DFT results

Task: estimate the HSE06 result for Zr$_3$ON in R32, No. 155.
Answer: density of states within about 0.2 eV of the Fermi level 0.328 states/eV per atom

Task: estimate the PBEsol result for In2AlGaN3As in Cm.
Answer: density of states within about 0.2 eV of the Fermi level 0.122 states/eV per atom

Task: estimate the PBEsol result for Ga$_2$Al$_2$N$_3$P in P3m1, No. 156.
Answer: density of states within about 0.2 eV of the Fermi level 0.053 states/eV per atom

Task: estimate the HSE06 result for TiV$_2$Sb in Ama2, No. 40.
Answer: density of states within about 0.2 eV of the Fermi level 0.788 states/eV per atom

Task: estimate the r2SCAN result for AgCuAl in Ama2, No. 40.
Answer: density of states within about 0.2 eV of the Fermi level 0.247 states/eV per atom, Drude plasma energy (mean over directions) 7.307 eV and resistivity times mean free path, ρλ (mean over directions) 10.37 10⁻¹⁶ Ω m²

Q: What does HSE06 give for Zr$_2$CN in Pmmn, No. 59 (using the Nb$_2$CN cell parameters)?
A: The density of states within about 0.2 eV of the Fermi level is 0.150 states/eV per atom.

Q: What does optB88-vdW give for Ca$_3$Mg$_2$Al in P4/mmm, No. 123?
A: The density of states within about 0.2 eV of the Fermi level is 0.698 states/eV per atom.

Q: What does LDA give for AgBS$_2$ in C2/m, No. 12?
A: The density of states within about 0.2 eV of the Fermi level is 0.327 states/eV per atom.

Q: What does PBEsol+SOC give for BaSrFe$_2$N$_6$ in Fm-3m, No. 225?
A: The density of states within about 0.2 eV of the Fermi level is 0.956 states/eV per atom, the largest spin moment on one atom is 1.636 μB and the largest orbital moment on one atom, in size is 0.008 μB.

Q: What does HSE06 give for PdNi$_4$Zn$_5$ in P4/mmm, No. 123?
A: The density of states within about 0.2 eV of the Fermi level is 0.227 states/eV per atom.

Task: estimate the rMS-RPBEl result for CoPdAgIn in Pmmm, No. 47.
Answer: density of states within about 0.2 eV of the Fermi level 0.405 states/eV per atom, mean Fermi velocity 5.519 10⁵ m/s, spin polarisation near the Fermi level -5.90 % and largest spin moment on one atom 1.835 μB

Task: estimate the HSE06 result for Au$_4$CuSn$_3$ in Pmm2, No. 25.
Answer: density of states within about 0.2 eV of the Fermi level 0.332 states/eV per atom

Q: What does HSE06 give for Au$_3$AgZn$_4$ in R-3m, No. 166 ([0001]–[11-20] shear strain: +2.25%)?
A: The density of states within about 0.2 eV of the Fermi level is 0.216 states/eV per atom, the energy relative to the unstrained cell is 0.636 meV/atom and the shear stress is 0.613 GPa.

Q: What does vdW-DF3-opt1 give for MoRu$_3$ in P6$_3$/mmc, No. 194?
A: The density of states within about 0.2 eV of the Fermi level is 0.939 states/eV per atom.

Task: estimate the HSE06 result for HfAu$_3$S$_4$ in P-43m, No. 215.
Answer: density of states within about 0.2 eV of the Fermi level 0.720 states/eV per atom

Task: estimate the HSE06 result for rock-salt TaC (+1.6% isotropic strain within the (110) plane).
Answer: density of states within about 0.2 eV of the Fermi level 0.256 states/eV per atom, mean Fermi velocity 11.65 10⁵ m/s and mean in-plane stress, positive in tension 11.01 GPa

Q: What does mBEEF give for Ga$_2$AlN$_2$As in Imm2, No. 44?
A: The density of states within about 0.2 eV of the Fermi level is 0.028 states/eV per atom.

Q: What does OFR2 give for LaZnSi in Pmmm, No. 47?
A: The density of states within about 0.2 eV of the Fermi level is 0.620 states/eV per atom.

Q: What does LDA give for In4GaN2Sb3 in R3m (remark: doubtful)?
A: The density of states within about 0.2 eV of the Fermi level is 0.231 states/eV per atom.

Q: What does rVV10 give for Au$_2$Ag$_3$ in C2/m, No. 12?
A: The density of states within about 0.2 eV of the Fermi level is 0.257 states/eV per atom.

Task: estimate the r2SCAN result for antiperovskite Fe$_3$PtN.
Answer: density of states within about 0.2 eV of the Fermi level 0.648 states/eV per atom, spin polarisation near the Fermi level -72.01 % and largest spin moment on one atom 2.768 μB

Q: What does N12 give for NbGeP in P4/nmm, No. 129?
A: The density of states within about 0.2 eV of the Fermi level is 0.260 states/eV per atom.

Q: What does WC give for Mg2CuGa3 in Pmm2?
A: The density of states within about 0.2 eV of the Fermi level is 0.330 states/eV per atom.

Q: What does r2SCAN give for SnGe in F-43m (-2.25% biaxial strain in the (110) plane, other dimensions held)?
A: The density of states within about 0.2 eV of the Fermi level is 0.011 states/eV per atom, the energy relative to the unstrained cell is 13.80 meV/atom and the mean in-plane stress, positive in tension is -3.425 GPa.